Au<sub>2</sub>Ba<sub>3</sub>P<sub>4</sub>Zn<sub>2</sub> (P-3m1, #164) / optPBE-vdW / ΔH<sub>f</sub>: -0.8 eV atom⁻¹
CaGe<sub>2</sub>S<sub>3</sub> (P-3m1, #164) / r²SCAN / ΔH<sub>f</sub>: -0.9 eV atom⁻¹